DFT results

We ran r2SCAN+rVV10 on the etch step *WBr3 + *Br → WBr4(g) (the W is an adatom, and takes Br from the terrace) on W(110) with 3.5 Br/nm² on the terrace (1.13 nm² cell) (remark: not checked against measurements; the initial surface has a lower form) and found that its reaction energy (to the adsorbed product in its lowest form found) is 0.40 eV.

We ran binary-encounter-Bethe (BEB) theory on Hartree-Fock orbitals with an ωB97M-V threshold on gaseous ClF3 (name: chlorine trifluoride) (remark: not checked against measurements) and found that its electron-impact ionization rate coefficient (Maxwellian electrons, kT = 2 eV) is 1.8e-17 m³/s, its electron-impact ionization rate coefficient (Maxwellian electrons, kT = 3 eV) is 2.5e-16 m³/s, its electron-impact ionization rate coefficient (Maxwellian electrons, kT = 5 eV) is 2.7e-15 m³/s and its electron-impact ionization rate coefficient (Maxwellian electrons, kT = 10 eV) is 2.2e-14 m³/s.

We ran PBEsol ΔSCF on r2SCAN+rVV10 geometries on a Co atom (bonded to 7 C, and to 4 Mo of the surface) of intact adsorbed CoCp2 on bare Mo(110) surface (coverage 0.89 per nm²) (remark: not checked against measurements; partly dissociated, with a bond stretched by over 18%; less sure for a transition metal in a compound) and found that its core-level Co 2p3/2 binding-energy shift (relative to Co bonded to 7 C in gaseous CoCp(CO)2, after adding the adsorbate-free surface's work function) is -3.11 eV.

We ran r2SCAN ΔSCF on r2SCAN+rVV10 geometries on an N atom (in a molecule with no bond to the surface; bonded to 2 C and Si; one of 2 alike) of intact adsorbed SiH(NMe2)3 on hydroxylated α-cristobalite SiO2(101) (single silanols, 4.9 OH/nm²) (coverage 0.61 per nm²) (remark: not checked against measurements) and found that its core-level N 1s binding-energy shift (relative to N bonded to 2 C and Si in gaseous SiH(NMe2)3) is 0.03 eV, its initial-state part of the N 1s shift (relative to N bonded to 2 C and Si in gaseous SiH(NMe2)3) is 0.59 eV and its final-state (screening) part of the N 1s shift (relative to N bonded to 2 C and Si in gaseous SiH(NMe2)3) is -0.56 eV.

When an O atom (bonded to 3 In and 1 Zn at 1.88 to 2.49 Å) in amorphous InGaZnO4 (cooled at 270 K/ps) (defect-free, quenched sample 4) is calculated with r2SCAN with semicore states (remark: such values missed their lab check; a learned potential made the glass), the quadrupole coupling C_Q of ¹⁷O is -2.23 MHz.

We ran r2SCAN on an O atom (bonded to 3 Ga; 3.79 Å from the defect) (the higher in coupling of 2 such) at interstitial H (charge -1; as H on metal; nearest metals Ga at 1.6 Å, Ga at 2.0 Å, Ga at 2.7 Å, Ga at 2.8 Å and Ga at 3.2 Å) in amorphous Ga2O3 (remark: such values missed their lab check; a learned potential made the glass; usually not the lowest form at this charge) and found that its quadrupole coupling C_Q of ¹⁷O is 5.76 MHz and its field-gradient asymmetry η is 0.45.

When silicon-doped InP (F-43m) with a dopant concentration of 7.3×10²⁰ atoms/cm³ (3.7% of the phosphorus replaced) (periodic array of neutral dopants, at the undoped r2SCAN+rVV10 lattice, no spin-orbit coupling) is calculated with TASK on r2SCAN geometries (remark: the same calculation in HSE06 missed its lab check), the rise of the absorption edge (undoped host with as many holes in rigid bands) is 0.368 eV, the optical effective mass (undoped host with as many holes in rigid bands) is 0.500 m_e and the unscreened plasma energy (undoped host with as many holes in rigid bands) is 1.42 eV.

We ran PBE0-D3(BJ)//ωB97X-D3(BJ) on the gas-phase DEA reaction CF2BrI + e⁻ → CF2I⁻ + Br (remark: not checked against measurements) and found that its thermochemical threshold energy at 0 K is 0.36 eV.